Simulation summary

Task: estimate the HSE06 on r²SCAN geometries result for a Zn atom (bonded to 5 O; 3.28 Å from the defect) at interstitial H (charge -1; as H on metal; nearest metals Ga at 1.6 Å, Ga at 2.5 Å, Zn at 2.7 Å, Ga at 2.8 Å and Zn at 3.0 Å) in a-Ga-Zn-O (cation ratio Ga:Zn = 1:1) (remark: such values missed their lab check; a learned potential made the glass; usually not the lowest form at this charge; includes a lasting rearrangement of the glass).
Answer: ⁶⁷Zn quadrupolar coupling constant C_Q 30.3 MHz

Q: What does r2SCAN meta-GGA give for a Zn atom (bonded to 4 O; to 5 O without the defect; 3.28 Å from the defect) at interstitial H (charge -1; as H on metal; nearest metals Zn at 1.6 Å, Zn at 1.7 Å, Zn at 2.8 Å, Zn at 2.8 Å and Ga at 2.9 Å) in amorphous multicomponent oxide with In, Ga and Zn cations in a mole ratio of 1:3:6 (remark: such values missed their lab check; a learned potential made the glass; usually not the lowest form at this charge; includes a lasting rearrangement of the glass)?
A: The ⁶⁷Zn quadrupolar coupling constant C_Q is -20.3 MHz and the electric field gradient asymmetry parameter is 0.81.

Q: What does r2SCAN meta-GGA give for a Zn atom (bonded to 4 O at 1.94 to 2.02 Å) in a-Ga-Zn-O (cation ratio Ga:Zn = 1:2) (sample 6, generated by quenching, no defect introduced) (remark: such values missed their lab check; a learned potential made the glass)?
A: The ⁶⁷Zn quadrupolar coupling constant C_Q is 28.6 MHz and the electric field gradient asymmetry parameter is 0.44.

Q: What does HSE06 on r²SCAN geometries give for a Zn atom (bonded to 4 O; 3.76 Å from the defect) at an O vacancy (charge +2; the missing O was bonded to 4 Zn; nearest metals Zn at 2.0 Å, Zn at 2.1 Å, Zn at 2.3 Å, Zn at 2.5 Å and Zn at 3.3 Å) in amorphous In-Zn oxide (In:Zn = 1:5) (remark: such values missed their lab check; a learned potential made the glass; includes a lasting rearrangement of the glass)?
A: The ⁶⁷Zn quadrupolar coupling constant C_Q is 17.5 MHz.